DFT results

We ran r2SCAN meta-GGA on manganese at the asymmetric Σ9 (111)/(-1-15)[1-10] tilt boundary in face-centered cubic copper (replacing copper 1.4 Å from the grain-boundary plane, one solute atom for every 1.00 nm²) (remark: this method missed its lab check) and found that its segregation energy from a substitutional site in bulk Cu (negative if bound) is -0.15 eV.